formula	space group	system	functional	remark	result
InN (indium nitride)	P63mc, hexagonal	threading mixed (a+c) dislocation, Burgers vector 1/3⟨11-23⟩, line along [0001], glide plane (1-100), core structure: 5/7 ring, dipole array with cores 21 Å apart	DFT-r2SCAN	not checked against measurements; the cell has little or no gap, so it may not be converged	smallest bond angle (at the core) 83 degrees; largest bond angle (at the core) 141 degrees
F_O defect in amorphous InGaZnO4 with a low mass density of 5.53 g cm⁻³	-	nearest neighbors of the original O atom: Ga (1.86 Å), Zn (1.94 Å), In (2.32 Å), In (2.40 Å)	DFT-HSE06	a learned potential made the glass; not checked against measurements; one site in one model	transition level below conduction band (+1/-1) -0.51 eV
surface reaction MoO(NH2)Cl4(ads) → MoOCl4(ads) + NH2(ads) on Mo/N-terminated β-Mo2N(001)	-	-	optB88-vdW//rev-vdW-DF2	this method puts whole depositions too far uphill	reaction energy (each species adsorbed separately) -1.75 eV
amorphous In-Ga-Zn oxide (In:Ga:Zn = 3:2:1)	-	Ga atom (bonded to 4 O at 1.81 to 1.94 Å), defect-free, quenched sample 2	DFT-r2SCAN	such values missed their lab check; a learned potential made the glass	quadrupole coupling C_Q of ⁷¹Ga 26.6 MHz; field-gradient asymmetry η 0.53
polar o-ZrO2 co-doped on the cation sublattice with Gd (12.5%) and Ta (12.5%)	-	stress-free, one Zr24Gd4Ta4O64 SQS, monodomain, 1 = long axis, 3 = polarization direction with fluorite as the nonpolar reference	r2SCAN+rVV10	not checked against measurements	elastic constant C11 324 GPa; elastic constant C22 366 GPa; elastic constant C33 340 GPa; elastic constant C23 118 GPa; elastic constant C13 94 GPa; elastic constant C12 129 GPa
solid Bi(Me)3	-	molecular solid crystallizing in P-1, primitive cell containing 2 formula units	r2SCAN-D4//rev-vdW-DF2	the same calculation in rev-vdW-DF2 missed its lab check on differences between like compounds; melting and decomposition are ignored; this method overstates metal-organics' vapor pressures, on average over tenfold	log10 of the vapor pressure in Pa (-125 °C) -1.8; log10 of the vapor pressure in Pa (-75 °C) 2.2; log10 of the vapor pressure in Pa (-25 °C) 4.5; log10 of the vapor pressure in Pa (25 °C) 6.0; sublimation temperature at a vapor pressure of 1 Torr 197 K
PbF2(111) in the β phase	-	reaction Pb* + F* + Sn(acac)2(g) → Pb(acac)* + SnF(acac)(g) at a top Pb atom (originally bonded to 7 F), cell area 1.35 nm²	RPBE//r2SCAN+rVV10	not checked against measurements	reaction energy of the ligand's uptake 1.06 eV
gas-phase reaction Zr(NMe2)3(OSiH3) → Zr(NMe2)2(OSiH3) + NMe2	-	-	a collision-limit estimate on ωB97M-V//PBE0-D3(BJ)	not checked against measurements	log10 of an upper bound on the high-pressure rate constant in s⁻¹ (200 °C) -20.6; log10 of an upper bound on the high-pressure rate constant in s⁻¹ (300 °C) -13.6; log10 of an upper bound on the high-pressure rate constant in s⁻¹ (400 °C) -8.6
InGaZnO4:Nb (R3m, 11.1% substitution on the Zn site, [Nb] = 1.4×10²¹ cm⁻³)	-	crystalline, separate Ga and Zn layers, periodic dopants (q = 0), undoped r2SCAN cell, w/o SOC	LAK on r2SCAN geometries	not checked against measurements; the mass is rough, as the band is strongly mixed	band velocity relative to the undoped band's (corrected for the array's band folding, at the Fermi surface) 0.91
hybrid organosilica glass (SiCOH) with CH2 substituted for one in four bridging oxygens (simulation cell Si32C16O48H32)	-	reaction Si-O + HCl → Si-Cl + H-O of one molecule with one Si-O bond, for one 1.63 Å Si–O bond selected for low transition-state energy, attacked Si coordinated by 3 O and 1 C, leaving O by 2 Si, Si–O–Si angle 130°	PBE0-D3(BJ) on r2SCAN+rVV10 geometries	not checked against measurements; the glass is a bond-switching model	energy of the molecule beside the bond before it reacts (relative to the free gas and the empty glass) -0.50 eV
Ru(0001), with a quarter layer of O in hcp hollows (2×2)	-	surface Ru atom (bonded to O and 9 Ru, and to W of the adsorbate; 1.2 Å below the adsorbate-free surface's top heavy atom) beside reacted WOCl4 (split into Cl3OW (on O and Ru) and Cl (on Ru)), coverage 0.99 per nm²	r2SCAN+rVV10	other products may be lower	bond length Ru-O 2.01 Å; shortest bond length Ru-Ru 2.55 Å; longest bond length Ru-Ru 2.88 Å; bond length Ru-W (to the adsorbate) 2.49 Å
the gas-phase dissociation AlHF2 → AlF2 + H	-	-	r2SCAN-D4//ωB97X-D3(BJ)	not checked against measurements	bond dissociation energy at 0 K 3.46 eV
SiHF* → SiF* + H* on the Mo/Si-terminated (110) surface of tetragonal MoSi2	-	-	harmonic transition-state theory on optB88-vdW//rev-vdW-DF2	the same calculation in rev-vdW-DF2 missed its lab check on barriers	log10 of the forward rate constant in s⁻¹ (200 °C) 7.1; log10 of the forward rate constant in s⁻¹ (300 °C) 8.2; log10 of the forward rate constant in s⁻¹ (400 °C) 9.0; log10 of the backward rate constant in s⁻¹ (300 °C, per site at unit coverages) 8.1
Si at the Σ3 (111)[1-10] symmetric tilt grain boundary in fcc Rh	-	one solute atom per 0.75 nm²	RPBE	only its sign in r2SCAN was checked against measurements	Rice-Wang change in the work of separation per solute atom (negative if embrittling) (solute at its most stable site on either fracture surface) -0.43 eV
gas-phase dissociative electron attachment e⁻ + Ge(OH)(Me-amd) → Ge(OH) + Me-amd⁻	-	Me-amd: N,N'-dimethylacetamidinato	B2GP-PLYP-D3(BJ)//ωB97X-D3(BJ)	not checked against measurements	thermochemical threshold energy at 0 K 2.06 eV
gas-phase reaction GaH2(NEt2) → GaH2(NHEt) + C2H4	-	-	transition-state theory on r2SCAN-D4//ωB97M-V	not checked against measurements	log10 of the high-pressure rate constant in s⁻¹ (200 °C) -18.2; log10 of the high-pressure rate constant in s⁻¹ (300 °C) -12.6; log10 of the high-pressure rate constant in s⁻¹ (400 °C) -8.6